[DD-PBE0 on HSE06 geometries] Si, Sb-Te pair (SbSi–TeSi), charge 0, spin 1/2, about C3v symmetry, nucleus: Sb with 3 Si at 2.54 Å and 1 Te at 3.25 Å, part of the defect, 4.05 Å from the atom with the most spin (remark: the cell is far too small for this state): ¹²¹Sb NQCC = 192 MHz, net unpaired spin inside the atomic Voronoi polyhedron = 0.009 electrons
[PBEsol on HSE06 geometries] rutile SnO2 [P42/mnm], In on Sn's site next to Sb on Sn's site, charge +1, spin 1/2, about Cs symmetry, nucleus: Sb with 6 O at 1.96 to 2.01 Å, part of the defect, 5.08 Å from the atom with the most spin: ¹²¹Sb NQCC = 57.1 MHz, net unpaired spin inside the atomic Voronoi polyhedron = 0.000 electrons